1. farringtonite (Mg3(PO4)2), (011) surface plane, top layer O, then Mg, O, P and O: DFT (r2SCAN) surface energy 0.77 J/m²
2. cubic TbCu4Ag (space group F-43m, no. 216), (110) surface plane, top layer half a layer of Cu, then TbCu2Ag: DFT (r2SCAN) surface energy 1.64 J/m²
3. hexagonal SrIn3 (space group P6_3/mmc, no. 194), (0001) surface plane, top layer SrIn3, then SrIn3: DFT (r2SCAN) surface energy 0.59 J/m²
4. C6H8Cl2O4Pb2 (space group P21/c), (001) surface, ending in Cl (out of HOCl) over PbH (out of PbHCO), half a plane of H, HCl (out of HOCl), O (out of HOCl), half a plane of H, CO (out of PbHCO), C, C, C, C, PbHCO, 2 H, HOCl, HO (out of HOCl) and 2 H: r2SCAN+rVV10 surface energy 0.36 J/m²
5. Ru2NbAl (space group Fm-3m), (110) surface, ending in Ru2NbAl over Ru2NbAl: DFT (r2SCAN) surface energy 2.79 J/m²
6. rhombohedral Sb4Te3 (space group R-3m, no. 166), (10-17) surface plane, top layer SbTe, then Sb2Te: r2SCAN+rVV10 surface energy 0.38 J/m²
7. RbNaO (space group P4/nmm), (100) surface, ending in RbNaO over RbNaO: DFT (r2SCAN) surface energy 0.45 J/m²
8. triclinic C5H16Cl2MgO9P2 (space group P-1, no. 2), (1-10) surface plane, top layer H (out of H2O3), then 2 H (out of H3Cl), H (out of HO), C (out of CHP2O), H (out of H2O), C (out of CH), 2 H (out of H2O2), C (out of CH), H (out of 3 H), CO, 2 H (out of 3 H), H (out of CH), 2 O (out of H2O2), H (out of CH), HO (out of H2O), HP2O (out of CHP2O), HOCl (out of H4OCl), HO3 (out of H2O3) and CCl: r2SCAN+rVV10 surface energy 0.23 J/m²
9. triclinic LuV2O6 (space group P-1, no. 2), (001) surface plane, top layer O, then O and V: r2SCAN+U surface energy 0.89 J/m²
10. HoMgSn (space group I4/mmm), (001) surface, ending in Ho over Sn: DFT (r2SCAN) surface energy 0.84 J/m²
11. orthorhombic Ho3FeB7 (space group Cmcm, no. 63), (100) surface plane, top layer Ho3FeB7, then Ho3FeB7: DFT (r2SCAN) surface energy 2.37 J/m²
12. calcite-type FeBO3 (space group R-3c), (10-11) surface, ending in half a plane of Fe over O: r2SCAN+U surface energy 1.27 J/m²
13. orthorhombic RbLiO (space group Pnma, no. 62), (001) surface plane, top layer Rb, then O: DFT (r2SCAN) surface energy 0.28 J/m²
14. tetragonal Ti2Ga3 (space group P4/m, no. 83), (100) surface plane, top layer half a layer of Ga, then Ga and Ti: DFT (r2SCAN) surface energy 1.68 J/m²
15. monoclinic Y6GaTe5 (space group C2/m, no. 12), (10-1) surface plane, top layer Y, then Y4GaTe5: r2SCAN+rVV10 surface energy 0.68 J/m²
16. monoclinic BaSb2F8 (space group C2/m, no. 12), (100) surface plane, top layer F, then Sb: r2SCAN+rVV10 surface energy 0.39 J/m²
17. tetragonal MnCo2Al3 (space group P4/mmm, no. 123), (103) surface plane, top layer MnCo2Al3, then MnCo2Al3: DFT (r2SCAN) surface energy 2.08 J/m²
18. LaPdAl4 (space group Cmcm), (010) surface, ending in half a plane of Al over Al: DFT (r2SCAN) surface energy 1.18 J/m²
19. MgTiF6 (space group R-3), (11-20) surface, ending in half a plane of F over half a plane of F and F: DFT (r2SCAN) surface energy 0.68 J/m²
20. orthorhombic Cs2ReO3Cl3 (space group Pnma, no. 62), (001) surface plane, top layer CsOCl2, then Cs: r2SCAN+rVV10 surface energy 0.21 J/m²
21. monoclinic Ca3AlN3 (space group P2_1/c, no. 14), (010) surface plane, top layer 2 Ca, then Ca: DFT (r2SCAN) surface energy 1.33 J/m²
22. cubic ScRh3B (space group Pm-3m, no. 221), (110) surface plane, top layer half a layer of Rh, then ScRhB: DFT (r2SCAN) surface energy 2.27 J/m²
23. double perovskite Sr2ZnMoO6 (space group I4/m, no. 87), (100) surface plane, top layer O, then O: DFT (r2SCAN) surface energy 0.97 J/m²
24. Ca6MnN5 (space group P63/mcm), (10-12) surface, ending in Ca over N: DFT (r2SCAN) surface energy 0.87 J/m²